Calculated properties

RPBE ΔSCF on r2SCAN+rVV10 geometries run on bare Ru(0001), surface Ru atom (bonded to 9 Ru, and to C and Si of the adsorbate; 0.1 Å above the adsorbate-free surface's top heavy atom) beside reacted SiMe3Cl (split into C3H9Si (on Ru) and Cl (on Ru)), coverage 0.99 per nm² (remark: its lab check passed, but had no case like this; other products may be lower) finished: binding energy E_b of the ruthenium 3d5/2 level with respect to the Fermi energy after calibration to one experimental line = 279.74 eV, binding energy offset of the ruthenium 3d5/2 photoemission peak from the substrate's own peak = -0.25 eV